Calculated properties

crystal	space group	method	result
Ca2PuRuO6 (calcium plutonium ruthenium oxide)	P21/c	r2SCAN+U	m(Pu) 3.49 μB; m(Ru) -1.13 μB
PbPuO4 (lead plutonium oxide)	Pbcm	r2SCAN+U	m(Pu) 1.87 μB
Tl2HgNpCl8	P2/m	r2SCAN+U	m(Np) 2.88 μB
Cu2NpI6	C2/m	r2SCAN+U+rVV10	m(Cu) -0.08 μB; m(Np) 3.49 μB
BaCuMnTe3 (barium copper manganese telluride)	Cmcm	r2SCAN+rVV10	m(Cu) -0.05 μB; m(Mn) 4.26 μB
Na3MoF6 (sodium molybdenum fluoride)	P21/c	r2SCAN+U	m(Mo) 1.74 μB
ZnCrPuO6	P-31c	r2SCAN+U	m(Cr) 2.24 μB; m(Pu) 1.67 μB; m(O) -0.12 μB
Ba3Ru2OsO9 (barium ruthenium osmium oxide)	R-3m	DFT-r2SCAN	m(Ru) 0.58 μB; m(Os) -0.92 μB
K2SrHgF8 (potassium strontium mercury fluoride)	P2/m	DFT-r2SCAN	m(Hg) 0.52 μB
Ce4UO10 (cerium uranium oxide)	I4/m	r2SCAN+U	m(U) 0.89 μB
SrCuPdF6	C2	r2SCAN+U	m(Cu) 0.82 μB; m(Pd) 1.42 μB
MnCo2ZnN (manganese cobalt zinc nitride)	P4/mmm	DFT-r2SCAN	m(Mn) 2.96 μB; m(Co) 1.31 μB; m(Zn) -0.10 μB
Ag2BiZnF8 (silver bismuth zinc fluoride)	P2/m	DFT-r2SCAN	m(Ag) 0.33 μB
K3Cu2MnCl9 (potassium copper manganese chloride)	P-3m1	r2SCAN+U	m(Cu) -0.51 μB; m(Mn) 4.26 μB
K2TlCeSe4 (potassium thallium cerium selenide)	P2/m	r2SCAN+rVV10	m(Ce) 0.75 μB
Ba8Sr6Ni intermetallic	R-3	DFT-r2SCAN	m(Sr) 0.04 μB; m(Ni) 0.04 μB
CoPd12Sn3 intermetallic	P4/mmm	DFT-r2SCAN	m(Co) 2.39 μB
Cs2SrZn3F12 (cesium strontium zinc fluoride)	R-3m	DFT-r2SCAN	m(Zn) 0.22 μB
Ba9Al4	I4/m	DFT-r2SCAN	m(Al) 0.13 μB
NaCeIn2I6 (sodium cerium indium iodide)	R3	r2SCAN+U	m(Ce) 1.03 μB
CsLiCrTe3 (cesium lithium chromium telluride)	P21/m	r2SCAN+rVV10	m(Cr) 3.08 μB
FeCoSb4	P2/m	DFT-r2SCAN	m(Fe) 1.23 μB; m(Co) -0.93 μB
InPuCl4 (indium plutonium chloride)	C2/c	r2SCAN+rVV10	m(Pu) 4.69 μB
YTi6Ge4 (yttrium titanium germanide)	R-3m	DFT-r2SCAN	m(Ti) 0.80 μB